compound  system  method  remark  result
underdense amorphous InGaZnO4 of density 5.53 g/cm³  O atom (bonded to 2 In and 1 Ga at 1.83 to 2.18 Å), pristine, quenched model 7  r2SCAN  such values missed their lab check; a learned potential made the glass  electric quadrupole coupling constant C_Q of the O-17 nucleus 4.44 MHz; ηQ 0.59
amorphous In-Ga oxide (In:Ga = 1:1)  O atom (bonded to 2 In and 2 Ga at 1.85 to 2.34 Å), defect-free, quenched sample 2  r2SCAN  such values missed their lab check; a learned potential made the glass  electric quadrupole coupling constant C_Q of the O-17 nucleus 4.02 MHz; ηQ 0.57
a-InGaZnO (In:Ga:Zn = 2:2:1)  O atom (bonded to 2 In and 1 Ga; 3.03 Å from the defect) at interstitial H (charge -1; as a hydroxyl; nearest metals Ga at 2.3 Å, Ga at 2.8 Å, In at 2.9 Å, Zn at 2.9 Å and In at 3.3 Å)  HSE06 on r2SCAN geometries  such values missed their lab check; a learned potential made the glass; metals trap two of the electrons, and in HSE06 such forms are almost never as stable as charge +1; includes a lasting rearrangement of the glass  electric quadrupole coupling constant C_Q of the O-17 nucleus 6.12 MHz
amorphous ternary oxide containing indium and gallium in a mole ratio of 3 to 1  O atom (bonded to 2 In and 1 Ga; to 3 In and 1 Ga without the defect; 2.95 Å from the defect) at an O vacancy (charge +2; the missing O was bonded to 2 In and 1 Ga; nearest metals In at 2.4 Å, In at 2.5 Å, Ga at 3.0 Å, In at 3.2 Å and Ga at 3.4 Å)  r2SCAN  such values missed their lab check; a learned potential made the glass  electric quadrupole coupling constant C_Q of the O-17 nucleus 4.03 MHz; ηQ 0.30
a-InGaZnO (In:Ga:Zn = 4:1:1)  O atom (bonded to 2 In and 1 Ga; to 3 In and 1 Ga without the defect; 2.18 Å from the defect) at an O vacancy holding one H (charge +1; as H on metal; the missing O was bonded to 2 In, 1 Ga and 1 Zn; nearest metals In at 2.1 Å, Ga at 2.1 Å, In at 2.2 Å, Zn at 2.4 Å and Zn at 3.4 Å)  LAK on r2SCAN geometries  such values missed their lab check; a learned potential made the glass  electric quadrupole coupling constant C_Q of the O-17 nucleus 4.14 MHz